Computed values

crystal & system & functional & remark & thermodynamic transition level ε(+2/+1) relative to the Ge valence band maximum [eV] & thermodynamic transition level ε(+1/0) relative to the Ge valence band maximum [eV] \\
\hline
a regular Ge-Ge bond near the interface of nitrided GeO2 on Ge(001) & 1.1 Å into the Ge from interface 2 & r2SCAN & one site in one model; one charge is only metastable; its rebonding leaves an atom further out short of a bond; the same calculation in HSE06 missed its lab check & -0.11 & -1.34 \\